Q: What does PBE0-D3(BJ)/SMD//B3LYP-D4 give for the H₃PO₄-promoted aqueous hydrolysis of the B–O bond in the borosilicate glass model cluster B(OH)F–OSi(OH)₃ (with 3 extra explicit water molecules and 1 M etchant, via an associative route) (remark: this method missed its lab check; the change with temperature is unreliable)?
A: The log10 of the pseudo-first-order Eyring rate constant per bond in s⁻¹ at 80 °C and 1 mol/L etchant is 4.7 and the log10 of the pseudo-first-order Eyring rate constant per bond in s⁻¹ at 160 °C and 1 mol/L etchant is 4.0.

Task: estimate the RPBE//rev-vdW-DF2 result for adsorbed MoOCl on β-phase Mo₂N(001) with a mixed Mo–N termination (remark: the same calculation in rev-vdW-DF2 missed its lab check).
Answer: ΔE_ads (negative for stable adsorption) -4.45 eV and reaction energy to form it from solid molybdenum and gaseous HCl, H₂O and H₂ -1.71 eV

Task: estimate the optB88-vdW//r²SCAN+rVV10 result for an inhibitor layer of butanoic acid (bound by nPrCOOH + OH* → C4H7O2* + H2O) on non-crystalline SiO₂ with 4.1 surface OH groups per square nanometer (lateral cell area: 1.45 nm²) (remark: r2SCAN+rVV10 missed its lab check on layers' densities and losses; one patch of a glass that a learned potential made; the slab has a lower form).
Answer: θ_sat, until sites run out or further molecules gain over 0.7 eV less than the first 3.4 molecules per nm²

Q: What does RPBE give for tungsten silicide (WSi₂) in I4/mmm (C11b phase, under uniaxial tensile stress along [101])?
A: The true stress at 1% elongation is 4.61 GPa, the true stress at 2.5% elongation is 10.9 GPa, the true stress at 5% elongation is 19.3 GPa, the true stress at 7.5% elongation is 25.8 GPa and the true stress at 10% elongation is 30.6 GPa.

Task: estimate the r²SCAN result for Cu on Ga's site in wurtzite GaN in P63mc (in its lowest form at each charge) (remark: not checked against measurements).
Answer: charge-state -1 relaxation volume, Fermi level pinned to the valence band edge 1.2 Å3, relaxation volume for q = -1, EF at the CBM -4.5 Å3, linear strain dependence of the formation energy under in-plane biaxial tension on (001), defect charge -1, Fermi level pinned at the valence band edge -32 meV/% and formation energy change per unit tensile strain under [100] uniaxial stress, q = -1, EF at the valence band maximum -11 meV/%

Q: What does ωB97M-V//ωB97X-D3(BJ) give for vapor-phase InH₂(NiPr₂) splitting into neutral InH₂ and NiPr₂ fragments (remark: not checked against measurements)?
A: The bond dissociation energy at 0 K is 2.68 eV.

Task: estimate the PBEsol (partly with r²SCAN force constants) + T-matrix and Boltzmann transport result for a substitutional sulfur dopant (S_C) in carbon (C) in Fd-3m (q = +1, 1 unpaired spin, defect density 1e20 cm⁻³, without phonon-carrier scattering) (remark: the same calculation in r2SCAN missed its lab check on dopants that give free carriers; leaves out scattering by the defect's spin or reorientation; from a small supercell, whose images affect the defect strongly; the force constants are rough).
Answer: mean phonon-defect scattering rate at 4 THz (force-constant perturbation only) 1.3 ns⁻¹, mean phonon-defect scattering rate at 6 THz (force-constant perturbation only) 8.2 ns⁻¹, mean phonon-defect scattering rate at 8 THz (force-constant perturbation only) 41 ns⁻¹, mean phonon-defect scattering rate at 12 THz (force-constant perturbation only) 260 ns⁻¹, mean phonon-defect scattering rate at 16 THz (force-constant perturbation only) 140 ns⁻¹ and mean phonon-defect scattering rate at 24 THz (force-constant perturbation only) 77 ns⁻¹

Q: What does r²SCAN+rVV10 give for a 5-atom Cu cluster on bare Ge(100), with buckled dimers (p(2×2)) (lowest form found, unreacted with the surface) (remark: this method missed its lab check; may include a change of the surface itself; an atom lies within the surface)?
A: The E_f/atom, referenced to the bulk metal is 0.74 eV, the average energy per atom needed to remove all atoms of the cluster from the surface to vacuum as free atoms is 3.40 eV and the E_frag (3 + 2 atoms, fragments adsorbed) is 0.14 eV.

Task: estimate the harmonic transition-state theory on r²SCAN+rVV10//rev-vdW-DF2 result for SiH₃OC(CF₃)(CHC(CF₃)(O))* → SiH₂OC(CF₃)(CHC(CF₃)(O))* + H* on Ir(211) (remark: the same calculation in rev-vdW-DF2 missed its lab check on barriers; it probably has a faster way to split; the saddle is mainly another motion than the bond's breaking).
Answer: log10 of the forward rate constant in s⁻¹ at 200 °C 12.0, log10 of the forward rate constant in s⁻¹ at 300 °C 12.1, log10 of the forward rate constant in s⁻¹ at 400 °C 12.1 and log₁₀ of the surface reaction probability per collision from the gas phase at 300 °C 0.0

Q: What does r²SCAN give for an extra La atom in phosphosilicate glass with one P to eight Si (charge state 0, averaged over the lowest-energy site in each cell) (remark: the glass is a bond-switching model)?
A: The QTAIM charge of La is 2.22 e and the net spin magnetization is 1 μB.

Q: What does HSE06-D3(BJ)//r²SCAN+rVV10 give for the etch step *Hf + *OH + HCl(g) → *Hf-Cl + H2O(g) (HCl turning OH into H2O) on hydroxylated monoclinic HfO₂ (-111) surface with 2.3 terminal OH/nm² and 2.3 bridging OH/nm² (lateral cell area of 1.31 nm²) (remark: not checked against measurements; a better way to the gas may need less; other bonds change too)?
A: The reaction energy of the product desorption step is 2.95 eV.

Task: estimate the r²SCAN+rVV10 result for a zero-bias MIM junction of FE Hf₀.₅Zr₀.₅O₂(001) (Pca2_1) with Mo(110) on both sides (8 cation planes thick, ordered alloy, bcc Mo strained to fit the film, single domain, polarization counted from cubic fluorite, with Si in place of all the outermost cations at its top interface, polarized away from the top interface, planes counted from the interface that the polarization points away from) (remark: not checked against measurements).
Answer: out-of-plane polar cation–anion displacement in cation layer 2 0.22 Å, out-of-plane polar cation–anion displacement in cation layer 3 0.26 Å, out-of-plane polar cation–anion displacement in cation layer 4 0.28 Å, out-of-plane polar cation–anion displacement in cation layer 5 0.28 Å, out-of-plane polar cation–anion displacement in cation layer 6 0.29 Å and out-of-plane polar cation–anion displacement in cation layer 7 0.28 Å